DFT results

the (010) Ba₂Cd₂Sb₃ surface (space group C2/m) (top layer Ba₂Cd₂Sb₃, then Ba₂Cd₂Sb₃) was studied in r2SCAN+rVV10, where its surface energy equals 0.69 J/m².
the (100) Hf₂CuSb₃ surface (space group P4̄m2) (top layer half a plane of HfSb₂, then HfCuSb) was studied in DFT (r2SCAN), where its outer atoms move out from slab middle (Hf) equals -1.15 Å.
Within r2SCAN+rVV10 with HSE06 band edges, Cr_Mg in MgHg₂S₃ (space group Imm2) (under the most favorable growth conditions for the defect) is found to have a formation energy with Fermi level at valence band top (charge +4) of 0.20 eV, a formation energy with Fermi level at valence band top (charge +3) of -0.10 eV, a formation energy with Fermi level at valence band top (charge +2) of -0.41 eV, a formation energy with Fermi level at valence band top (charge +1) of 0.14 eV, a formation energy with Fermi level at valence band top (charge 0) of 1.30 eV and a formation energy with Fermi level at valence band top (charge -1) of 3.33 eV.
the (001) wittichenite BiCu₃S₃ surface (top layer Cu, then S) was studied in DFT (r2SCAN), where its tensile surface stress averaged over directions equals -0.3 N/m.
Within DFT (r2SCAN), a dilute Co solute in Pt2Si (space group I4/mmm) (remark: it replaces Pt; with a chemical potential of -0.92 eV for the replaced atom) is found to have a heat of solution from its element of -0.07 eV.
Within DFT (r2SCAN), the (211) surface of Ta2O5 (space group Pmma) (ending in half a plane of O over half a plane of O, half a plane of O and O, from the bulk band edges) is found to have an electron affinity of 6.13 eV. In the lab, Ta2O5 (phase not stated) shows an electron affinity of 3.3 eV.
Within r2SCAN+rVV10 with HSE06 band edges, F on Se's site in CsAsSe2 (space group Pbca) (site 8c at 0.14 0.03 0.42) is found to have an emission width at 300 K (electron capture at charge 0) of 0.31 eV.
the (101̄) Bi₃PS₃ surface (space group P2₁/m) (top layer S, then S and Bi, from the bulk band edges) was studied in r2SCAN+rVV10, where its ionization potential equals 5.57 eV.
the (201) Mn₂AlB₂ surface (space group P4/mbm) (top layer B, then Mn) was studied in DFT (r2SCAN), where its outer atoms move out from slab middle (B) equals 0.03 Å.
As_Si in 8H-SiC (space group P6₃mc) (Wyckoff 2b, x = 1/3, y = 2/3, z = 0.38, at the chemical potential limit most favourable to the defect) was studied in r2SCAN with HSE06 band edges (remark: further charges may be stable), where its formation energy with Fermi level at valence band top (charge +1) equals 0.07 eV and its formation energy with Fermi level at valence band top (charge 0) equals 2.68 eV.
Within r2SCAN with HSE06 band edges, V_S in Y₂OS₂ (space group P2₁/c) (4e site (0.42, 0.22, 0.47)) (remark: further charges may be stable) is found to have a zero phonon line (hole capture at charge +1) of 2.16 eV, a relaxation energy (hole capture at charge +1) of 0.62 eV, a mean phonon energy (hole capture at charge +1) of 30 meV, a lower bound on the Huang Rhys factor (hole capture at charge +1) of 20.4, a classical barrier to nonradiative capture (hole capture at charge +1) of 0.95 eV and an emission peak if radiative (hole capture at charge +1) of 1.54 eV.
Within DFT (r2SCAN), the (101̄0) Sc₆CoAl₂ surface (space group P6̄2m) (top layer Sc, then Al) is found to have a tensile surface stress averaged over directions of 0.3 N/m.